DFT results

Within PBEsol + SOC, Pd2PtAg (Cmmm) is found to have an a-axis resistivity at 300 K of 10 μΩ-cm, a resistivity ρb at T = 300 K of 12 μΩ-cm and a ρ (I ∥ c) at 300 K of 7.9 μΩ-cm.
tetragonal Mg2Pt (I4/mcm) was studied in DFT-r2SCAN, where its a-axis resistivity at 300 K equals 9.1 μΩ-cm and its ρ (I ∥ c) at 300 K equals 16 μΩ-cm.
Pt5TlSi (P4/mmm) was studied in PBEsol + SOC, where its a-axis resistivity at 300 K equals 23 μΩ-cm and its ρ (I ∥ c) at 300 K equals 43 μΩ-cm.
Within DFT-r2SCAN, orthorhombic PrNiGa (Pnma) is found to have an a-axis resistivity at 300 K of 85 μΩ-cm, a resistivity ρb at T = 300 K of 83 μΩ-cm and a ρ (I ∥ c) at 300 K of 90 μΩ-cm.
Within DFT-r2SCAN, tetragonal TbRu2Si2 (I4/mmm) is found to have an a-axis resistivity at 300 K of 19 μΩ-cm and a ρ (I ∥ c) at 300 K of 11 μΩ-cm.
Within DFT-r2SCAN, tetragonal Sr2Cu6P5 (I4/mmm) is found to have an a-axis resistivity at 300 K of 36 μΩ-cm and a ρ (I ∥ c) at 300 K of 41 μΩ-cm.
tetragonal Ca2Pt4P3 (I-4m2) was studied in PBEsol + SOC (remark: Its bands change steeply within kT of the Fermi level, as in a semimetal, so the values depend strongly on where the functional puts the bands' edges), where its a-axis resistivity at 300 K equals 310 μΩ-cm and its ρ (I ∥ c) at 300 K equals 890 μΩ-cm.
tetragonal ErZn12 (I4/mmm) was studied in DFT-r2SCAN, where its a-axis resistivity at 300 K equals 13 μΩ-cm and its ρ (I ∥ c) at 300 K equals 7.1 μΩ-cm.
Within DFT-r2SCAN, orthorhombic Tm2NiSn6 (Cmmm) is found to have an a-axis resistivity at 300 K of 12 μΩ-cm, a resistivity ρb at T = 300 K of 46 μΩ-cm and a ρ (I ∥ c) at 300 K of 15 μΩ-cm.
Within DFT-PBEsol, tetragonal MnNi3 (I4/mmm) is found to have an a-axis resistivity at 300 K of 9.3 μΩ-cm and a ρ (I ∥ c) at 300 K of 12 μΩ-cm. When MnNi3 (ordered fcc, Pm-3m) is measured, the resistivity is 30 μΩ cm (atomically ordered, before neutron irradiation).